Simulation summary

r²SCAN run on silver thulium sulfide (AgTmS2) [R-3m] finished: average DOS within approximately ±0.2 eV of the Fermi level = 0.520 states/eV per atom, mean Fermi speed = 1.088 10⁵ m/s, spin polarization near E_F = -79.34 %, highest spin magnetic moment among all atomic sites = 1.761 Bohr magnetons
r2SCAN+SOC run on Al [R-3m] finished: average DOS within approximately ±0.2 eV of the Fermi level = 0.381 states/eV per atom, mean Fermi speed = 13.01 10⁵ m/s
PBEsol run on Cu3CS4 [I-42m], +1% [001] uniaxial strain (remark: doubtful: the average over energy may be far from the value at the Fermi level itself, and can even change the other way) finished: average DOS within approximately ±0.2 eV of the Fermi level = 0.614 states/eV per atom
HSE06 run on Pd2CuAl [P4/mmm], on the lattice of Pd2CuIn finished: average DOS within approximately ±0.2 eV of the Fermi level = 0.166 states/eV per atom, mean Fermi speed = 6.465 10⁵ m/s
LDA+SOC run on 1T-TaS2, -2.25% [11-20] uniaxial strain finished: average DOS within approximately ±0.2 eV of the Fermi level = 0.506 states/eV per atom, mean Fermi speed = 5.224 10⁵ m/s
PBEsol run on cobalt palladium nickel silicide (CoPdNiSi6) [P3m1] finished: average DOS within approximately ±0.2 eV of the Fermi level = 0.211 states/eV per atom
PBEsol run on Sn4CSi3 [Amm2] finished: average DOS within approximately ±0.2 eV of the Fermi level = 0.113 states/eV per atom
r2SCAN+rVV10 run on Sn4HgSeTe4 [I4mm], sheared by +4.5% between the [110] and [001] axes finished: average DOS within approximately ±0.2 eV of the Fermi level = 0.257 states/eV per atom
LDA run on scandium tungsten boride (ScWB2) [Amm2] finished: average DOS within approximately ±0.2 eV of the Fermi level = 0.350 states/eV per atom
PBEsol run on barium silver indium selenide (BaAg2InSe4) [I-42m] finished: average DOS within approximately ±0.2 eV of the Fermi level = 0.314 states/eV per atom, arithmetic mean of the Voigt and Reuss shear moduli = 17.59 GPa, VRH-averaged elastic modulus E = 46.96 GPa, C11 = 95.15 GPa, C12 = 62.95 GPa, C13 = 26.21 GPa
LDA run on Zr2CoPtCu2Ga2 [P-4m2] finished: average DOS within approximately ±0.2 eV of the Fermi level = 0.653 states/eV per atom
GFN1-xTB (tight binding) run on 1T-NbSe2, ε = +2.4% along [1-100], all other strain components zero finished: average DOS within approximately ±0.2 eV of the Fermi level = 1.252 states/eV per atom, mean Fermi speed = 1.928 10⁵ m/s, ΔE vs. the undeformed cell = 3.163 meV/atom, applied uniaxial stress (σ > 0 for tension) = 2.127 GPa
LDA run on I [I4/mmm], under 4 GPa pressure finished: average DOS within approximately ±0.2 eV of the Fermi level = 0.469 states/eV per atom, mean Fermi speed = 12.84 10⁵ m/s
rMS-RPBEl run on LaPtGa2 [Cmmm] finished: average DOS within approximately ±0.2 eV of the Fermi level = 0.535 states/eV per atom
rev-vdW-DF2 run on Au2Ga2S3Se [R3m] finished: average DOS within approximately ±0.2 eV of the Fermi level = 0.329 states/eV per atom
vdW-DF2 run on RuFe3Ga4 intermetallic [P4/mmm] finished: average DOS within approximately ±0.2 eV of the Fermi level = 1.212 states/eV per atom, spin polarization near E_F = -57.96 %, highest spin magnetic moment among all atomic sites = 1.099 Bohr magnetons
r²SCAN run on NiAgPd2In2 [P3m1] finished: average DOS within approximately ±0.2 eV of the Fermi level = 0.420 states/eV per atom
PBEsol run on HgMn3S2Te2 [Cm], using the HgZn3S2Te2 cell parameters finished: average DOS within approximately ±0.2 eV of the Fermi level = 0.562 states/eV per atom, spin polarization near E_F = -37.42 %, highest spin magnetic moment among all atomic sites = 3.961 Bohr magnetons
LDA (VWN) run on CaScSb2 [I4/mmm] finished: average DOS within approximately ±0.2 eV of the Fermi level = 0.786 states/eV per atom
r²SCAN run on Y4Au2ZnGa intermetallic [R-3m] finished: average DOS within approximately ±0.2 eV of the Fermi level = 0.616 states/eV per atom, arithmetic mean of the Voigt and Reuss shear moduli = 29.10 GPa, VRH-averaged elastic modulus E = 77.75 GPa, C11 = 128.1 GPa, C12 = 59.65 GPa, C13 = 55.68 GPa
PBEsol run on BaRu2SbP [I4mm], on the lattice of BaRu2AsP finished: average DOS within approximately ±0.2 eV of the Fermi level = 0.396 states/eV per atom, arithmetic mean of the Voigt and Reuss shear moduli = 49.89 GPa, VRH-averaged elastic modulus E = 129.7 GPa, C11 = 205.7 GPa, C12 = 115.2 GPa, C13 = 90.59 GPa
r²SCAN run on Mo7RhNi2 intermetallic [P3m1] finished: average DOS within approximately ±0.2 eV of the Fermi level = 0.969 states/eV per atom
PBEsol run on RuNiPt5Al intermetallic [Pmm2] finished: average DOS within approximately ±0.2 eV of the Fermi level = 1.314 states/eV per atom
r²SCAN run on Sc2In2SbTe3 [Imm2] finished: average DOS within approximately ±0.2 eV of the Fermi level = 0.345 states/eV per atom